First-principles data

SCAN gives AlB3As4 (R3m) a calculated electronic band gap of 0.24 eV.
PBE0 predicts that Sb2S7 (P-1) (-3% biaxial strain in the (001) plane) has a calculated electronic band gap of 2.56 eV.
r²SCAN+rVV10 predicts that Ir4Co4RhTa3 (P2/m) has a calculated electronic band gap of 0.00 eV.
r²SCAN predicts that U4B3C5 (Pmm2) (+3.6% uniaxial strain along [100], other dimensions held) has a calculated electronic band gap of 0.00 eV.